DFT results

Formula  Space group  Theory  Remark  Highest-frequency Γ mode without LO–TO splitting [cm-1]
HfSiC2  P63mc  SevenNet-0 (machine-learned potential)  without LO-TO splitting  795